r2SCAN gives trigonal thorium platinum carbide (ThPtC₆) in P3̄m1 a crystallographic density Dx of 8.09 g cm⁻³, a formation energy ΔEcp relative to the most competing phases of 91 meV atom⁻¹, an energy of cohesion of 7.40 eV atom⁻¹ and a N(EF) of 0.21 per eV per atom.

r2SCAN gives rhombohedral lithium vanadium oxide (Li₅V₃O₈) in R3̄m a crystallographic density Dx of 3.88 g cm⁻³, a formation energy ΔEcp relative to the most competing phases of 48 meV atom⁻¹ and an energy of cohesion of 5.31 eV atom⁻¹.

r²SCAN+rVV10 gives rhombohedral hafnium fluoride (Hf₂F) in R3̄m a crystallographic density Dx of 11.59 g cm⁻³, an energy of cohesion of 6.34 eV atom⁻¹ and a N(EF) of 0.416 per eV per atom.

r2SCAN gives 12R-Ba₄PrMn₃O₁₂ a crystallographic density Dx of 6.05 g cm⁻³, a formation energy ΔEcp relative to the most competing phases of 49 meV atom⁻¹ and a N(EF) of 0.39 per eV per atom.

Measurements on Mg3AlBN4 (rhombohedral) find a density of 2.53 g/cm³ (directly measured density). r2SCAN predicts that monoclinic Mg₃AlBN₄ in P2/m has a crystallographic density Dx of 2.62 g cm⁻³, a formation energy ΔEcp relative to the most competing phases of 9 meV atom⁻¹ and an energy of cohesion of 4.96 eV atom⁻¹.

r²SCAN+U predicts that Cr2O(PO4) in C2/c has a crystallographic density Dx of 4.11 g cm⁻³ and a formation energy ΔEcp relative to the most competing phases of 43 meV atom⁻¹.

r²SCAN+rVV10 predicts that Li2GeTcO5 in P4/nmm has a crystallographic density Dx of 4.65 g cm⁻³, a formation energy ΔEcp relative to the most competing phases of 104 meV atom⁻¹ and an energy of cohesion of 5.06 eV atom⁻¹.

r²SCAN+rVV10 gives orthorhombic BaInS₂Cl in C222₁ a crystallographic density Dx of 3.93 g cm⁻³ and an energy of cohesion of 4.25 eV atom⁻¹.